Within PET-OMat-S (machine-learned potential), Nb2CSi (space group Pmn21) is found to have an arithmetic mean of the Voigt and Reuss shear moduli of 96.32 GPa, a modulus of elasticity (Hill average) of 242.0 GPa, a VRH Poisson's ratio of 0.256, a longitudinal sound speed in the polycrystalline material of 6.700 km/s, a polycrystalline shear wave velocity of 3.836 km/s and a θ_D from elastic constants of 522.4 K.
Pb3SnS4 (space group C2/m) was studied in r2SCAN+rVV10, where its mean atomic volume equals 26 Å^3/atom.